Calculated properties

At the transition-state theory on r²SCAN+rVV10 level, the reaction S-S + H2O → S-OH + H-S of one molecule with one S-S bond in GeS$_2$ in non-crystalline form (d(S–S) = 2.05 Å for a single typical bond, attacked S: 1 S, 1 Ge, leaving S: 1 S, 1 Ge, 101° to the bond) (remark: not checked against measurements; a learned potential made the glass; the highest of 2 saddles; no tunnelling or back reaction) shows a log10 prefactor (s⁻¹, incl. ZPE term, 900 °C) of 12.5.
According to rev-vdW-DF2, a bilayer of H-MoSeTe (Te-Mo-Se from the bottom) on H-MoSeTe (Se-Mo-Te from the bottom) in AbA BaB stacking (sites lettered from the bottom, anions in capitals) (remark: not checked against measurements) has a calculated band-gap energy of 1.06 eV.
According to DFT-r2SCAN, the B$_{Ga}$ defect in GaN (charge +1, C3v symmetry, local vibrational mode: the 4th highest of 6, mostly of atoms other than the defect's B, 2-fold degenerate, in a phonon gap) (remark: its lab check passed, but had no case like this) has a harmonic vibrational frequency of 485 cm^-1.
At the ωB97M-V/SMD//B3LYP-D4 level, aqueous-phase H$_2$SO$_5$ oxidation of the Ge-H bond in GeH$_3$-H (3 extra explicit H2O, preassociated etchant at 1 mol/L, concerted oxidation) (remark: this method missed its lab check) shows an electronic energy of the reactant complex relative to the isolated reactants of -14.7 kJ/mol and an electronic energy of the product complex relative to the isolated reactants of -420.1 kJ/mol.
According to TASK on r²SCAN geometries, heavily Sb-doped diamond (Fd-3m, doping concentration 1.4 × 10²¹ cm⁻³, 0.781% of C lattice sites) (periodically repeated neutral dopants, lattice constants fixed at the undoped r2SCAN values, no SOC) (remark: the same calculation in HSE06 missed its lab check) has an optical effective mass m*$_{opt}$ from rigidly filling the undoped host's conduction band with as many electrons of 0.386 m0 and an unscreened Drude plasma frequency of the pure host with equivalent rigid-band electron doping of 2.22 eV.
According to DFT-r2SCAN, an O atom (bonded to 2 In and 2 Zn; 3.38 Å from the defect) at an O vacancy with one H 3.4 Å away (charge -1; as H on metal; the missing O was bonded to 1 In, 1 Ga and 2 Zn; the metals nearest to the vacant site are In at 1.4 Å, In at 2.1 Å, In at 2.1 Å, Zn at 3.0 Å and Ga at 3.4 Å) in amorphous indium gallium zinc oxide with an atomic ratio of In:Ga:Zn = 4:2:3 (remark: such values missed their lab check; a learned potential made the glass; metals trap two of the electrons, and in HSE06 such forms are almost never as stable as charge +1) has a NQCC C_Q for ¹⁷O of -1.89 MHz and a quadrupole asymmetry parameter η of 0.81.
At the r²SCAN-D4/SMD//B3LYP-D4 with no outer waters and a literature proton hydration energy level, the acid-base equilibrium Bi(C$_2$H$_6$O$_7$P$_2$)(H$_2$O)$_6$⁺ = Bi(C$_2$H$_5$O$_7$P$_2$)(H$_2$O)$_4$⁰ + 2 H$_2$O + H⁺ in aqueous medium (ligand, in any protonation state: 1-hydroxyethane-1,1-diphosphonate) (remark: the same calculation in ωB97M-V/SMD missed its lab check; the method's mean absolute error on like measurements is 4.0 log units) shows a pKa value at 25 °C of 0.0.
At the DFT-r2SCAN level, chlorine trapped by the molybdenum vacancy in Mo$_3$Si (Pm-3n, cubic) (Cl coordinated by 6 Mo and 3 Si) shows a net Bader charge of chlorine of -0.80 e and a volume of the Cl atom's Bader basin of 14.5 Å^3.
At the PBEsol on HSE06 geometries level, Al on Zr's site next to Cl on O's site in monoclinic ZrO2 (P21/c) (charge -1, spin 1/2, on the O site with 3 Zr at a mean 2.09 Å, about C1 symmetry, nucleus: Zr with 7 O at 2.07 to 2.27 Å, 3.19 Å from the atom with the most spin) (remark: hardly checked against measurements for such a metal; much of the isotropic part may be the PAW potential's error; the isotropic part is numerically unsure by about 3 MHz; the orbital term is left out, and may be large; the isotropic part lacks core polarization) shows an isotropic component of the ⁹¹Zr hyperfine tensor of 24.9 MHz.
According to r²SCAN+rVV10 on rev-vdW-DF2 geometries, an ordered monolayer of the carboxylic acid C13H23F3O2 (R-COOH → RCOO* + ½ H2, R = 12,12,12-trifluorododecyl) on clean Ni(111) (surface density 3.21 molecules per nm², 1 in each cell) (remark: this kind of calculation missed its lab check; such changes were mostly too negative) has a Φ$_{coated}$ − Φ$_{uncoated}$ of -0.42 eV.
At the LAK on r²SCAN geometries level, a Zn atom (bonded to 4 O; 3.82 Å from the defect) at an O vacancy holding two H (charge +2; as one H on metal and a hydroxyl; the missing O was bonded to 2 In and 2 Zn; nearest metals Zn at 1.9 Å, In at 2.2 Å, In at 2.5 Å, Zn at 2.6 Å and Ga at 3.3 Å) in amorphous indium gallium zinc oxide with an atomic ratio of In:Ga:Zn = 1:1:2 (remark: such values missed their lab check; a learned potential made the glass) shows a C_Q(⁶⁷Zn) of 17.6 MHz.
At the DFT (LDA) level, a bilayer of GaSe-type GaInS2 (S-Ga-In-S from the bottom) on GaSe in AbbA CbbC stacking (stacking listed bottom to top, anions in uppercase, layers strained to a common in-plane lattice constant) (remark: not checked against measurements) shows an E$_{VBM}$ − E$_{vac}$ (top side) of -6.147 eV and a conduction band edge E$_c$ relative to the vacuum level on the upper side of -4.758 eV.